Calculated properties

| Compound | Case | Functional | Remark | Result |
|---|---|---|---|---|
| otherwise H-terminated Ge(001)-(2×1) | reaction GeH3* + H* → GeH2* + H2(g) (elimination from an adsorbed fragment; the group's H leaves with the other site's H) at neighbouring atoms of two dimers in one row (Ge-GeH3 and Ge-H), 2.56 nm² cell | HSE06-D3(BJ)//r2SCAN+rVV10 with a CCSD(T) cluster correction | not checked against measurements; no saddle was found | forward activation energy 2.36 eV |
| stepped Si(001)-2x1:H surface, SB steps, rebonded edge structure | reaction BH3(g) + H* → BH2* + H2(g) (exchange with a surface group; the two bonds swap partners) at a surface Si atom that is rebonded to a step, 4.73 nm² cell | rev-vdW-DF2//r2SCAN+rVV10 | not checked against measurements; a higher saddle may lie on the way; the saddle covers only a later part of the step | activation energy with respect to the adsorbed reactant 0.61 eV; E_TS − E(separated reactants) -0.18 eV |
| α-cristobalite SiO₂(101) (Si-H coverage 4.9 nm⁻²) | reaction Si-H* + MoOCl4 → Si-Cl* + MoHOCl3, 1.63 nm² cell | r2SCAN+rVV10 | this method missed its lab check on barriers | energy barrier with respect to the adsorbed state 1.12 eV; energy of the transition state with respect to the separated reactants 0.61 eV |
| amorphous HfO₂ with 6.7 OH/nm² | reaction O-H* + Hf(NEtMe)4 → O-Hf(NEtMe)3* + HNEtMe (Hf(NEtMe)4 = tetrakis(ethylmethylamido)hafnium) at a full inhibitor layer of trimethoxy(propyl)silane (bound by Si(nPr)(OMe)3 + H* → SiC5H13O2* + CH4O; 2.5 per nm²), less one molecule per cell,, 1.19 nm² cell | r2SCAN+rVV10 | not checked against measurements; crowded by its periodic images; one patch of a glass that a learned potential made | energy barrier with respect to the adsorbed state 1.30 eV |
| a-Si₃N₄ with an areal density of 4.3 per nm² for NH₂ and 4.3 per nm² for NH | reaction N-H* + Ta(NtBu)(NMe2)3 → N-Ta(NHtBu)(NMe2)3* (Ta(NtBu)(NMe2)3 = (tert-butylimido)tris(dimethylamido)tantalum), 1.16 nm² cell | HSE06-D3(BJ)//r2SCAN+rVV10 | r2SCAN+rVV10 missed its lab check on barriers; crowded by its periodic images; its edge-sharing tetrahedra may be unusually reactive; one patch of a glass that a learned potential made; the slab has a lower form | energy barrier with respect to the adsorbed state 0.75 eV |
| hydroxylated bixbyite In₂O₃(111) with 3.4×10¹⁴ cm⁻² bridging OH groups | reaction O-H* + In(acac)3 → O-In(acac)2* + Hacac (first ligand exchange), 1.78 nm² cell | HSE06-D3(BJ)//r2SCAN+rVV10 | r2SCAN+rVV10 missed its lab check on barriers; crowded by its periodic images | activation energy with respect to the adsorbed reactant 0.55 eV; E_TS − E(separated reactants) -1.52 eV; reverse reaction barrier relative to the adsorbed product state 0.27 eV |
| H-terminated Si₀.₅Ge₀.₅(001)-(2×1) at the in-plane lattice parameter of Si (−2.0% strain) | reaction H* + H* → H2(g) (recombinative desorption) at the two atoms of one dimer (Si-H and Si-H), 2.36 nm² cell | ωB97M-V//r2SCAN+rVV10 with a CCSD(T) cluster correction | r2SCAN+rVV10 missed its lab check on barriers; one random arrangement of the alloy | forward activation energy 2.93 eV; reverse reaction barrier relative to the adsorbed product state 0.75 eV |
| α-Al₂O₃(0001), hydroxylated, 15.3 bridging OH groups/nm² | reaction O-H* + O-TiCl3* → (O)2TiCl2* + HCl (later ligand exchange; following O-H* + TiCl4 → O-TiCl3* + HCl; the grafted Ti is bonded to one O and two OH of the surface), 1.37 nm² cell | r2SCAN+rVV10 | this method missed its lab check on barriers | forward activation energy 1.08 eV; reverse reaction barrier relative to the adsorbed product state 0.29 eV; effective energy barrier including the desorption step (largest climb from any state to any later state) 1.38 eV |
| bare W(110) slab | reaction Ru(EtCp)2 → C14H17Ru* + H* (by C-H scission; Ru(EtCp)2 = bis(ethylcyclopentadienyl)ruthenium), 1.13 nm² cell | RPBE//r2SCAN+rVV10 | r2SCAN+rVV10 missed its lab check on barriers; crowded by its periodic images; the adsorbed molecule has a nearly broken bond | energy barrier with respect to the adsorbed state 0.33 eV |
| bare Cu(110) slab | reaction SiMe3(NMe2) → SiMe3* + NMe2* (SiMe3(NMe2) = (dimethylamino)trimethylsilane), 1.08 nm² cell | optB88-vdW//r2SCAN+rVV10 | r2SCAN+rVV10 missed its lab check on barriers; a lower path may exist | energy barrier with respect to the adsorbed state 1.59 eV; energy of the transition state with respect to the separated reactants 0.55 eV |
| bare β-Ga2O3(010) | reaction SiMe3(NMe2) → SiMe3* + NMe2* (dissociative adsorption), 1.37 nm² cell | HSE06-D3(BJ)//r2SCAN+rVV10 | r2SCAN+rVV10 missed its lab check on barriers | activation energy with respect to the adsorbed reactant 0.65 eV; E_TS − E(separated reactants) -1.39 eV; reverse barrier 2.14 eV |
| uncovered Mo(110) surface | reaction Si2H6 → SiH3* + SiH3* (dissociative adsorption), 1.12 nm² cell | r2SCAN+rVV10 | this method missed its lab check on barriers; no saddle was found; the barrier from the intact adsorbed state is unknown | activation barrier relative to the start of the reaction pathway 0.00 eV |